Within PBEsol, TaSbO5 (P4/nmm) is found to have an electron effective mass of 0.43 m_e.
Hf2C (R-3m) was studied in r2SCAN, where its elastic Debye temperature equals 276.9 K.
Within rVV10, C$_4$CuN$_3$ (Ima2) (constrained to the AgC$_4$N$_3$ lattice) (remark: without LO-TO splitting) is found to have a highest zone-center phonon of 2142 cm-1.
Within GW (G₀W₀@HSE06), AlNbO$_4$ (F$\bar{4}$3m) is found to have a theoretical smallest direct gap of 7.728 eV.
Within PET-OMat-S (machine-learned potential), Sc4Zr2Pd5Pt (C2/m) is found to have an elastic Debye temperature of 269.5 K.
Within HSEsol, CTi (I4/mmm) is found to have a theoretical band gap of 0.00 eV.
RbCsO (F-43m) was studied in PBEsol, where its static dielectric constant equals 12.9.
Within PBEsol, BrCsIK (R3m) (uniaxial strain ∥ [0001]: +1%) is found to have a volume of 44.7 Å³/atom.
Within LDA, LaLuO$_6$Y$_2$ (Pm) is found to have a formation energy of -3.89 eV/atom.
TiNi2Ge (P63/mmc) was studied in HSE06, where its density of states within about 0.2 eV of the Fermi level equals 0.523 states/eV per atom.
MgHgZn2Te4 (P3m1) (-3% biaxial strain in the (0001) plane) was studied in PBE0 (remark: without LO-TO splitting), where its highest zone-center phonon equals 288 cm-1.
AsB$_2$N (P$\bar{4}$m2) was studied in HSE06, where its energy of mixing from BN and BAs in the F-43m structure equals 774.9 meV/atom.
Within r2SCAN, Ni$_5$Ta (F$\bar{4}$3m) is found to have a volume of 11.5 Å³/atom.
NaPt$_2$S$_3$ (R$\bar{3}$m) (constrained to the NaPt$_2$Se$_3$ lattice) was studied in HSE06, where its theoretical smallest direct gap equals 1.891 eV.
Within r2SCAN, As$_3$La$_6$P (Cm) is found to have a density of 5.375 g/cm³, a mean distance to the nearest neighbour of 2.975 Å, a lattice constant a of 22.21 Å, a lattice constant b of 4.310 Å, a lattice constant c of 7.461 Å and a β of the conventional cell of 109.5 °.
Within LDA, LaCu2BiO2S2 (P4mm) (on the lattice of LaCu2BiO2Se2) is found to have a theoretical smallest direct gap of 0.277 eV.
Within r2SCAN, Ba$_2$Cu$_3$S$_5$ (Cmmm) is found to have a formation energy of -1.06 eV/atom.
Ti2WCu6 (P6/mmm) was studied in EAM (force field), where its volume equals 13.8 Å³/atom.
Within PET-OMAD-S (machine-learned potential), As$_2$CaIn$_2$ (R$\bar{3}$m) is found to have a bulk modulus of 49 GPa.
Within HSE06, CaO$_4$W (I4$_1$/a) (+1.5% biaxial strain parallel to (001), zero out-of-plane strain) is found to have a theoretical band gap of 5.73 eV.
Within PBEsol+SOC, Ag$_2$BaP$_2$Sr (P$\bar{3}$m1) (-3.6% biaxial strain parallel to (0001), zero out-of-plane strain) (remark: without LO-TO splitting) is found to have a highest zone-center phonon of 300 cm-1.
Within PET-OMAD-S (machine-learned potential), AlN (-2.4% biaxial strain parallel to (11$\bar{2}$0), zero out-of-plane strain) is found to have an energy relative to the unstrained cell of 18.34 meV/atom and a mean in-plane stress, positive in tension of -12.14 GPa.
HfNb$_3$S$_6$Te$_2$ (P3m1) was studied in r²SCAN+D3(BJ) (remark: without LO-TO splitting), where its highest zone-center phonon equals 386 cm-1.
PtS$_3$SeTa (P3m1) was studied in MS0, where its density of states within about 0.2 eV of the Fermi level equals 0.321 states/eV per atom.
Ba4SiGeO8 (Pmn21) (at 8 GPa) was studied in r2SCAN, where its theoretical smallest direct gap equals 5.663 eV.
Within rev-vdW-DF2, GeIrPd (P$\bar{6}$2m) is found to have a formation energy of -0.15 eV/atom.
Au$_2$NbV (P4/mmm) was studied in HSE06, where its density of states within about 0.2 eV of the Fermi level equals 0.623 states/eV per atom and its mean Fermi velocity equals 4.882 10⁵ m/s.
Ag2HgSiSe4 (Pmn21) (on the lattice of Ag2HgSiS4) was studied in LC-ωPBE, where its theoretical smallest direct gap equals 6.048 eV.
PoCl (C2/m) was studied in HLE17 (remark: doubtful), where its electron effective mass equals 0.29 m_e.
Al$_2$In$_2$N$_7$Sc$_3$ (R$\bar{3}$m) was studied in r2SCAN, where its theoretical smallest direct gap equals 1.591 eV.
Within r2SCAN, Au3TlTiS4 (P-43m) is found to have a mean electronic relative permittivity of 7.832, a long-wavelength refractive index (mean over directions) of 2.799 and a birefringence (extraordinary less ordinary index) of 0.000.
Within PBEsol, L21 Co$_2$GaMn (uniaxial strain ∥ [111]: +1.5%) is found to have a magnetic moment of 1.02 μB/atom. Experimentally, unstrained Co2GaMn (L21, Fm-3m) has a saturation moment per atom of 1.01 μB (spontaneous magnetisation at 4.2 or 5 K).